Calculated properties

* CsRbCa₂Bi₂ intermetallic [P4mm]: PBEsol enthalpy of formation -0.7 eV atom⁻¹
* Ti₃GaC (titanium gallium carbide) [Cmcm], -1.6% uniaxial strain along [001]: r2SCAN calculated Eg 0.0 eV
* In₃AlP₃As [Amm2], +1.2% biaxial strain in the (010) plane: r2SCAN volume 25 Å3/atom
* MoCo₅ intermetallic [Cmmm]: PBEsol wavenumber of the lowest-lying optical phonon at the Brillouin zone centre (negative if imaginary) 172.6 cm^-1